Formula & Symmetry & Theory & Result \\
\hline
RbYF4 & R-3m, no. 166 & HSE06@PBE & theoretical E_gap 9.27 eV \\
Mg4HfZrO8 & C2/m, no. 12 & MACE-MPA-0 (machine-learned potential) & enthalpy of formation -3.12 eV/atom \\